r²SCAN+rVV10 run on P63mc AlN(10-10) on I4/mmm Ca4P2O(001) finished: work of separation = 1.13 J/m², shortest distance across = 2.29 Å, interface dipole = 1.14 eV
r²SCAN+rVV10 run on cubic ZnS (110) with a trigonal Si3N4 (10-10) overlayer finished: work of separation = 1.74 J/m², shortest distance across = 1.98 Å, interface dipole = -0.938 eV
r²SCAN+rVV10 run on Fm-3m Ag(100) on Pm-3m KHgF3(100) (remark: this method failed a lab check: work of separation) finished: work of separation = 1.58 J/m²
r²SCAN+rVV10 run on δ-NbN (100) with an AlTi4N3 (0001) overlayer finished: work of separation = 3.51 J/m², shortest distance across = 2.07 Å, contact potential = 1.63 eV